Computed values

HSE06 on r2SCAN+rVV10 geometries run on a 4-layer stack of InSe in AbbA BccB CaaC AbbA stacking, sites lettered from the bottom, anions in capitals, in an applied vertical field D/ε0, positive upward, atoms held fixed (remark: not checked against measurements) finished: calculated E_g at 0 V/nm = 1.505 eV, calculated E_g at 2 V/nm = 1.238 eV
HSE06 on r2SCAN+rVV10 geometries run on a 4-layer stack of BN in Ab Bc Ca Ab stacking, sites lettered from the bottom, anions in capitals, in an applied vertical field D/ε0, positive upward, atoms held fixed (remark: not checked against measurements) finished: calculated E_g at 0 V/nm = 5.425 eV